| Formula | Case | Theory | Remark | Result |
|---|---|---|---|---|
| Si(100)-(2×1):H with one H on each dimer atom | etch step (*Ge)2(*SiH)SiH + HCl(g) → (*Ge)2SiHCl + *SiH2 (HCl breaking the Si-Si dimer bond; Ge in place of two of the site's Si neighbours), 1.18 nm² cell | transition-state theory on ωB97M-V//r²SCAN+rVV10 with a CCSD(T) cluster correction | r2SCAN+rVV10 missed its lab check on barriers | log10 of the rate per empty site in s⁻¹ for gas-phase reactant at 1 Torr crossing the barrier at 25 °C -20.8; log10 of the rate per empty site in s⁻¹ for gas-phase reactant at 1 Torr crossing the barrier at 250 °C -10.5; log10 of the rate per empty site in s⁻¹ for gas-phase reactant at 1 Torr crossing the barrier at 600 °C -4.9; log10(k/s⁻¹) from the adsorbed state at 25 °C -14.3 |
| a-SiO$_2$ with F at an areal density of 4.1 × 10¹⁴ cm⁻² | etch step (*O)2SiF2 + CHF3(g) → (*O)SiF3 + *OCHF2 (CHF3 breaking the Si-O back bond), at the Si that starts bonded to F at 1.56, F at 1.58, O at 1.60 and O at 1.61 Å, whose 1.61 Å bond breaks, 1.45 nm² cell | transition-state theory on HSE06-D3(BJ)//r²SCAN+rVV10 | r2SCAN+rVV10 missed its lab check on barriers; one patch of a glass that a learned potential made; one site of one small amorphous model; the surface is metastable, as it has a lower form | log10 reaction rate (s⁻¹ per free site, from gas, 1 Torr, 25 °C) -41.2; log10 reaction rate (s⁻¹ per free site, from gas, 1 Torr, 250 °C) -22.9; log10 reaction rate (s⁻¹ per free site, from gas, 1 Torr, 600 °C) -12.9; log10(k/s⁻¹) for barrier crossing from the adsorbed state at 25 °C -34.9; log10(k/s⁻¹) for barrier crossing from the adsorbed state at 250 °C -15.0; log10(k/s⁻¹) for barrier crossing from the adsorbed state at 600 °C -4.3 |